{"formula": "WCl₅ on unpassivated, bare Al(111)", "case": "coverage 0.91 per nm², intact", "xc": "r²SCAN+rVV10", "Φ(with adsorbate) − Φ(without adsorbate) [eV]": 1.25, "absolute value of the Hirshfeld magnetic moment on the adsorbate [Bohr magnetons]": 1.39}